Calculated properties

Crystal	Symmetry	Case	Method	Remark	Result
Sn2PtS6	C2/m	-1% biaxial strain in the (001) plane	rev-vdW-DF2	-	mean atomic volume 21.3 Å³ per atom
Bi<sub>2</sub>CN<sub>2</sub>O<sub>2</sub>	P-3m1	-	LDA	-	elastic stiffness constant C<sub>13</sub> 94.10 GPa; elastic stiffness constant C<sub>33</sub> 181.6 GPa; elastic stiffness constant C<sub>44</sub> 18.90 GPa; ν<sub>VRH</sub> 0.391; polycrystalline P-wave velocity 4.434 km s⁻¹; polycrystalline transverse sound velocity 1.877 km s⁻¹
ScZrNO<sub>2</sub>	Imma	-	SCAN	-	electron effective mass m* 0.37 mₑ
CrSbF6	R-3	-	HSE06	doubtful: it relaxed to a cell whose proportions differ from the given one's by over 8%	mean atomic volume 16.2 Å³ per atom